With r2SCAN+rVV10 on rescaled r2SCAN geometries, we obtain for interstitial S in W (Im-3m) (under 1 bar each of H2S and H2, if no compound forms) (remark: not checked against measurements) a log10 of the sulfur solubility (atoms per host atom) at 100 °C of -86.2, a log10 of the sulfur solubility (atoms per host atom) at 400 °C of -48.9 and a log10 of the sulfur solubility (atoms per host atom) at 800 °C of -31.5.
Calculations on a S interstitial in Mo (Im-3m, No. 229) (S2 partial pressure of 1 bar, provided no compound precipitates) with RPBE on rescaled r2SCAN geometries (remark: not checked against measurements) yield a log10 of the sulfur solubility (atoms per host atom) at 100 °C of -51.4, a log10 of the sulfur solubility (atoms per host atom) at 400 °C of -30.6 and a log10 of the sulfur solubility (atoms per host atom) at 800 °C of -21.0.